r2SCAN meta-GGA run on underdense amorphous InGaZnO4 of density 5.53 g/cm³, Ga atom (bonded to 5 O; 2.59 Å from the defect) at interstitial H (charge -1; as a hydroxyl; nearest metals Zn at 2.5 Å, Ga at 2.6 Å, In at 2.7 Å, Zn at 2.8 Å and Ga at 3.0 Å) (remark: such values missed their lab check; a learned potential made the glass; the structure isn't a minimum in HSE06; metals trap two of the electrons, and in HSE06 such forms are almost never as stable as charge +1; includes a lasting rearrangement of the glass) finished: C_Q(⁷¹Ga) = -18.5 MHz, quadrupolar asymmetry parameter η_Q = 0.24
r2SCAN with semicore states run on amorphous 2:2:1 indium-gallium-zinc oxide, Ga atom (bonded to 4 O at 1.82 to 1.89 Å) (the lower in coupling of 2 such), melt-quench model no. 1, without defects (remark: such values missed their lab check; a learned potential made the glass) finished: C_Q(⁷¹Ga) = -22.8 MHz
HSE06 on r2SCAN geometries run on amorphous 2:1:2 indium-gallium-zinc oxide, Ga atom (with a share of the trapped electrons; neighbours O at 1.86, 1.89 and 1.94 Å; nearest metal In at 2.69 Å; 1.48 Å from the defect) at an O vacancy holding one H (charge -1; as H on metal; the missing O was bonded to 1 In, 1 Ga and 2 Zn; nearest metals Ga at 1.5 Å, In at 1.9 Å, Zn at 2.2 Å, In at 3.0 Å and In at 3.6 Å) (remark: such values missed their lab check; a learned potential made the glass; metals trap two of the electrons, and in HSE06 such forms are almost never as stable as charge +1; the sign means little, as η is near 1) finished: C_Q(⁷¹Ga) = -16.1 MHz, quadrupolar asymmetry parameter η_Q = 0.91
r2SCAN meta-GGA run on amorphous In-Ga mixed oxide with a molar In-to-Ga ratio of 1:5, Ga atom (bonded to 4 O at 1.82 to 1.87 Å) (the higher in coupling of 2 such), melt-quench model no. 2, without defects (remark: such values missed their lab check; a learned potential made the glass) finished: C_Q(⁷¹Ga) = 21.2 MHz, quadrupolar asymmetry parameter η_Q = 0.37
LAK on r2SCAN geometries run on amorphous Ga-Zn oxide (Ga:Zn = 5:1), Ga atom (bonded to 4 O; 2.47 Å from the defect) at an O vacancy holding two H (charge +2; as one H on metal and a hydroxyl; the missing O was bonded to 3 Ga; nearest metals Ga at 1.8 Å, Ga at 1.9 Å, Ga at 2.2 Å, Ga at 3.4 Å and Ga at 3.7 Å) (remark: such values missed their lab check; a learned potential made the glass) finished: C_Q(⁷¹Ga) = -18.8 MHz
LAK on r2SCAN geometries run on amorphous 1:4:1 indium-gallium-zinc oxide, Ga atom (neighbours O at 1.82, 1.87, 1.88 and 1.88 Å; nearest metal Ga at 2.87 Å; 3.72 Å from the defect) at interstitial H (charge +1; as a hydroxyl; nearest metals In at 2.5 Å, In at 2.7 Å, Ga at 3.0 Å, In at 3.2 Å and In at 3.3 Å) (remark: such values missed their lab check; a learned potential made the glass; the sign means little, as η is near 1) finished: C_Q(⁷¹Ga) = -10.6 MHz, quadrupolar asymmetry parameter η_Q = 0.95
LAK on r2SCAN geometries run on amorphous Ga-Zn mixed oxide with a molar Ga-to-Zn ratio of 1:1, Ga atom (bonded to 4 O; 3.05 Å from the defect) at an O vacancy holding two H (charge 0; as two H on metals; the missing O was bonded to 2 Ga and 2 Zn; nearest metals Ga at 1.9 Å, Zn at 2.3 Å, Zn at 2.7 Å, Zn at 3.0 Å and Ga at 3.0 Å) (remark: such values missed their lab check; a learned potential made the glass) finished: C_Q(⁷¹Ga) = -25.7 MHz
LAK on r2SCAN geometries run on amorphous Ga2O3, Ga atom (bonded to 5 O at 1.88 to 2.04 Å), defect-free, quenched sample 1 (remark: such values missed their lab check; a learned potential made the glass; the sign means little, as η is near 1) finished: C_Q(⁷¹Ga) = -4.9 MHz
r2SCAN meta-GGA run on amorphous 1:3:2 indium-gallium-zinc oxide, Ga atom (neighbours O at 1.81, 1.82 and 1.87 Å; H at 1.65 Å; nearest metal Ga at 2.81 Å; 1.65 Å from the defect) at an O vacancy holding one H (charge +1; as H on metal; the missing O was bonded to 3 Ga; nearest metals Ga at 1.7 Å, Ga at 2.0 Å, Ga at 2.2 Å, Ga at 3.5 Å and Ga at 3.5 Å) (remark: such values missed their lab check; a learned potential made the glass) finished: C_Q(⁷¹Ga) = 20.2 MHz, quadrupolar asymmetry parameter η_Q = 0.42
HSE06 on r2SCAN geometries run on amorphous In-Ga oxide (In:Ga = 1:1), Ga atom (bonded to 5 O; to 4 O without the defect; 3.80 Å from the defect) at interstitial H (charge -1; as a hydroxyl; nearest metals In at 2.4 Å, In at 2.5 Å, Ga at 2.8 Å, In at 2.9 Å and In at 3.0 Å) (remark: such values missed their lab check; a learned potential made the glass; it may ionize in a larger cell; metals trap two of the electrons, and in HSE06 such forms are almost never as stable as charge +1; includes a lasting rearrangement of the glass) finished: C_Q(⁷¹Ga) = 21.3 MHz
r2SCAN meta-GGA run on amorphous Ga-Zn oxide (Ga:Zn = 1:5), Ga atom (bonded to 4 O; 3.27 Å from the defect) at interstitial H (charge -1; as H on metal; nearest metals Zn at 1.7 Å, Zn at 2.0 Å, Zn at 2.2 Å, Zn at 3.0 Å and Ga at 3.2 Å) (remark: such values missed their lab check; a learned potential made the glass; usually not the lowest form at this charge) finished: C_Q(⁷¹Ga) = 16.0 MHz, quadrupolar asymmetry parameter η_Q = 0.25
r2SCAN meta-GGA run on amorphous In-Ga-Zn oxide (In:Ga:Zn = 1:2:1), Ga atom (bonded to 4 O; to 5 O without the defect; 3.61 Å from the defect) at interstitial H (charge -1; as H on metal; nearest metals Ga at 1.7 Å, Zn at 1.7 Å, Ga at 2.5 Å, Zn at 2.7 Å and Ga at 3.0 Å) (remark: such values missed their lab check; a learned potential made the glass; usually not the lowest form at this charge; includes a lasting rearrangement of the glass) finished: C_Q(⁷¹Ga) = -15.3 MHz, quadrupolar asymmetry parameter η_Q = 0.28
r2SCAN meta-GGA run on amorphous 2:1:1 indium-gallium-zinc oxide, Ga atom (bonded to 4 O at 1.80 to 1.94 Å), melt-quench model no. 4, without defects (remark: such values missed their lab check; a learned potential made the glass) finished: C_Q(⁷¹Ga) = -30.1 MHz, quadrupolar asymmetry parameter η_Q = 0.67
LAK on r2SCAN geometries run on amorphous In-Ga mixed oxide with a molar In-to-Ga ratio of 1:2, Ga atom (bonded to 5 O; to 6 O without the defect; 3.64 Å from the defect) at an O vacancy holding one H (charge -1; as H on metal; the missing O was bonded to 4 In; nearest metals In at 2.0 Å, In at 2.1 Å, In at 2.2 Å, In at 2.8 Å and Ga at 3.3 Å) (remark: such values missed their lab check; a learned potential made the glass; metals trap two of the electrons, and in HSE06 such forms are almost never as stable as charge +1) finished: C_Q(⁷¹Ga) = -29.9 MHz
LAK on r2SCAN geometries run on amorphous 4:2:3 indium-gallium-zinc oxide, Ga atom (bonded to 4 O; 3.49 Å from the defect) at interstitial H (charge +1; as a hydroxyl; nearest metals In at 2.6 Å, In at 2.7 Å, Zn at 2.9 Å, In at 3.2 Å and In at 3.3 Å) (remark: such values missed their lab check; a learned potential made the glass) finished: C_Q(⁷¹Ga) = 16.7 MHz
LAK on r2SCAN geometries run on amorphous Ga-Zn mixed oxide with a molar Ga-to-Zn ratio of 1:2, Ga atom (bonded to 4 O; to 5 O without the defect; 2.59 Å from the defect) at interstitial H (charge -1; as a hydroxyl; nearest metals Zn at 2.3 Å, Zn at 2.4 Å, Ga at 2.6 Å, Ga at 2.6 Å and Ga at 2.9 Å) (remark: such values missed their lab check; a learned potential made the glass; metals trap two of the electrons, and in HSE06 such forms are almost never as stable as charge +1) finished: C_Q(⁷¹Ga) = -12.9 MHz
HSE06 on r2SCAN geometries run on amorphous In-Ga oxide (In:Ga = 3:1), Ga atom (bonded to 4 O; 2.78 Å from the defect) at interstitial H (charge -1; as H on metal; nearest metals In at 1.8 Å, In at 2.0 Å, Ga at 2.8 Å, In at 3.0 Å and Ga at 3.1 Å) (remark: such values missed their lab check; a learned potential made the glass; usually not the lowest form at this charge; the sign means little, as η is near 1) finished: C_Q(⁷¹Ga) = 19.9 MHz
LAK on r2SCAN geometries run on amorphous 1:3:6 indium-gallium-zinc oxide, Ga atom (bonded to 4 O at 1.81 to 1.90 Å), melt-quench model no. 4, without defects (remark: such values missed their lab check; a learned potential made the glass) finished: C_Q(⁷¹Ga) = -14.4 MHz
HSE06 on r2SCAN geometries run on amorphous In-Ga-Zn oxide (In:Ga:Zn = 3:1:2), Ga atom (bonded to 5 O at 1.90 to 2.02 Å), defect-free, quenched sample 2 (remark: such values missed their lab check; a learned potential made the glass) finished: C_Q(⁷¹Ga) = 12.8 MHz